Simulation summary

| compound | system | theory | remark | defect level (+1/0) above EV of a-La2O3 [eV] | defect level (0/-1) above EV of a-La2O3 [eV] |
|---|---|---|---|---|---|
| an O vacancy with added F near the interface of amorphous La2O3 on amorphous SiO2 | 3.1 Å into the amorphous La2O3 from interface 1 | HISS | one site in one model; the glass itself may hold the carrier; the same calculation in HSE06 missed its lab check | 4.65 | 4.98 |